DFT results

r²SCAN-D4//ωB97X-D3(BJ) predicts that NiBr(NH₂) → NiBr + NH₂ (gas phase) (remark: not checked against measurements) has an energy required to break the bond at T = 0 K of 3.36 eV.

PBE0-D3(BJ)//ωB97X-D3(BJ) predicts that the gas-phase dissociation MoCpMe2 → MoMe2 + Cp (remark: not checked against measurements; a ground state's spin is unsure) has an energy required to break the bond at T = 0 K of 3.18 eV.

r²SCAN-D4//ωB97X-D3(BJ) predicts that gas-phase TiCl₃(OAc) fragmenting into TiCl₂(OAc) and atomic chlorine (remark: not checked against measurements) has an energy required to break the bond at T = 0 K of 3.65 eV.

B2GP-PLYP-D3(BJ)//ωB97X-D3(BJ) gives the gas-phase dissociation PEt → P + C2H5 (remark: not checked against measurements) an energy required to break the bond at T = 0 K of 2.54 eV.